First-principles data

A vanadium dopant on a nickel site in Al₃Ni₂ (P3̄m1) was studied in r2SCAN meta-GGA, where its net Bader charge of vanadium equals -0.25 e, its local magnetic moment on V equals 2.34 Bohr magnetons, its defect relaxation volume equals 10.1 Å3, its closest V-Al contact equals 2.49 Å and its closest V-Ni contact equals 2.69 Å.
Within r2SCAN meta-GGA, vanadium interstitial in amorphous Cu₅₀Ta₅₀ (atom relaxed after insertion at the largest voids, unweighted mean over sites) (remark: a learned potential made the glass) is found to have an electrons lost by V at its resting site (Bader analysis) of 0.50 e, a QTAIM atomic volume of V at the equilibrium position of 11.9 Å3, a magnetic moment of V at its equilibrium site of 1.00 Bohr magnetons and a shortest interatomic distance from V after relaxation of 2.37 Å.
Within r2SCAN+rVV10, V adatom on a free-standing GaSe monolayer containing a single top-layer Se vacancy (adsorbed from above) is found to have a V Bader charge of 0.87 e, a Hirshfeld atomic spin moment, V of 2.83 Bohr magnetons, a total magnetization of 3 Bohr magnetons, a shortest vanadium–gallium distance of 2.51 Å and a shortest vanadium–selenium distance of 2.63 Å.
A V atom (in Cl2HOV; bonded to O and 2 Cl, and to 2 O of the surface) of the adsorbed product of the step O-VCl3* + H2O + H2O → O-VCl2(OH)* + HCl + H2O (earlier: VCl4 binds at O-H and loses Cl as HCl) on α-cristobalite SiO2(101) with 4.9 single silanols per nm² (coverage 0.61 per nm²) was studied in r2SCAN on r2SCAN+rVV10 geometries (remark: the product may have lower forms; less sure, as electrons probably drifted into a level that the hole pulls down), where its Bader charge on V in the core-hole state, including the charge of the hole equals 1.78 e, its spin moment on the vanadium atom in the core-hole final state equals 1.32 Bohr magnetons and its adsorbate's uptake of Bader electrons in response to core ionisation (overstates the charge transfer) equals 0.48.
V migration by the interstitial mechanism in IrO2 (P42/mnm) was studied in r2SCAN meta-GGA, where its QTAIM (Bader) net atomic charge of V at the saddle point equals 1.77 e, its μ(V) at the transition state equals 1.29 Bohr magnetons, its V_rel (saddle point) equals 10.4 Å3, its closest V-O contact in the saddle-point configuration equals 1.93 Å and its closest V-Ir contact in the saddle-point configuration equals 2.43 Å.